1. Co$_{7}$Ti$_{5}$ (space group P$\bar{3}$m1): DFT-PBEsol electronic DOS in a window of about ±0.4 eV centered on the Fermi energy 1.316 states/eV per atom, electron spin polarization in an energy window around E$_{F}$ -6.58 %, largest on-site spin moment 0.800 μB
2. CGaTaZr (space group P$\bar{3}$m1), P$\bar{3}$m1 atomic arrangement with 17% mixed pairs: TASK electronic DOS in a window of about ±0.4 eV centered on the Fermi energy 0.302 states/eV per atom
3. CaO$_{8}$Pd$_{4}$ (space group R$\bar{3}$m): DFT (LDA) (remark: doubtful: the average over energy may be far from the value at the Fermi level itself, and can even change the other way) electronic DOS in a window of about ±0.4 eV centered on the Fermi energy 0.749 states/eV per atom
4. AgGeRh$_{2}$ (space group P4/mmm), P4/mmm atomic arrangement with 33% mixed pairs: DFT (r2SCAN) electronic DOS in a window of about ±0.4 eV centered on the Fermi energy 0.449 states/eV per atom, energy relative to the ordered Fm$\bar{3}$m structure -86.07 meV/atom